DFT results

low-density amorphous InGaZnO$_{4}$ (4.75 g/cm³), O atom (bonded to 2 In, 1 Ga and 1 Zn; 2.57 Å from the defect) at interstitial H (charge -1; as H on metal; nearest metals Zn at 1.7 Å, In at 1.8 Å, Zn at 2.9 Å, In at 3.2 Å and Ga at 3.3 Å) by r²SCAN (remark: not checked against measurements; a learned potential made the glass; usually not the lowest form at this charge; without the cell's charged background, about 0.2 eV higher per unit of positive charge; with the core hole its sign may differ) → initial-state chemical shift of the O 1s binding energy from its mean in the defect-free film -0.04 eV, ΔE$_{B}$(O 1s, initial state) with respect to the same site in the defect-free cell -0.38 eV
amorphous Ga-Zn oxide (Ga:Zn = 5:1), O atom (bonded to 4 Ga; to 3 Ga without the defect; 3.44 Å from the defect) at an O vacancy (charge 0; the missing O was bonded to 3 Ga; nearest metals Ga at 1.5 Å, Ga at 1.6 Å, Ga at 2.2 Å, Ga at 3.4 Å and Ga at 3.7 Å) by r²SCAN (remark: not checked against measurements; a learned potential made the glass; with the core hole its sign may differ) → initial-state chemical shift of the O 1s binding energy from its mean in the defect-free film -0.31 eV, ΔE$_{B}$(O 1s, initial state) with respect to the same site in the defect-free cell -0.01 eV
a-InZnO (In:Zn = 1:2), O atom (of a hydroxyl; neighbours Zn at 1.99 Å (which has 4 O), Zn at 2.04 Å (4 O), Zn at 2.06 Å (4 O); H at 0.969 Å; 0.97 Å from the defect) at interstitial H (charge -1; as a hydroxyl; nearest metals Zn at 2.5 Å, Zn at 2.5 Å, In at 2.5 Å, Zn at 2.6 Å and Zn at 2.8 Å) by r²SCAN (remark: not checked against measurements; a learned potential made the glass; metals trap two of the electrons, and in HSE06 such forms are almost never as stable as charge +1; without the cell's charged background, about 0.2 eV higher per unit of positive charge; with the core hole its sign may differ) → initial-state chemical shift of the O 1s binding energy from its mean in the defect-free film 1.32 eV, ΔE$_{B}$(O 1s, initial state) with respect to the same site in the defect-free cell 0.78 eV
amorphous 1:1:2 indium-gallium-zinc oxide, O atom (bonded to 1 In and 2 Ga; 2.79 Å from the defect) at an O vacancy (charge 0; the missing O was bonded to 1 In, 1 Ga and 2 Zn; nearest metals Ga at 1.7 Å, Zn at 1.7 Å, In at 1.8 Å, Zn at 2.3 Å and In at 3.4 Å) by r²SCAN (remark: not checked against measurements; a learned potential made the glass; with the core hole its sign may differ) → initial-state chemical shift of the O 1s binding energy from its mean in the defect-free film 0.41 eV, ΔE$_{B}$(O 1s, initial state) with respect to the same site in the defect-free cell 0.07 eV